First-principles data

Al4BAs3Sb2 (R3m) was studied in DFT-PBEsol, where its G_H equals 31.62 GPa, its VRH-averaged elastic modulus E equals 81.78 GPa, its elastic stiffness constant C11 equals 102.9 GPa, its elastic stiffness constant C12 equals 46.21 GPa, its elastic stiffness constant C13 equals 37.81 GPa and its elastic stiffness constant C33 equals 147.7 GPa.
Ge8SiC (Imm2) was studied in PET-OMAD-S (machine-learned potential), where its G_H equals 45.85 GPa, its VRH-averaged elastic modulus E equals 115.4 GPa, its Voigt-Reuss-Hill Poisson ratio ν_VRH equals 0.258, its empirically estimated Vickers hardness equals 6.923 GPa, its polycrystalline longitudinal sound velocity equals 5.216 km/s and its polycrystalline transverse sound velocity equals 2.978 km/s.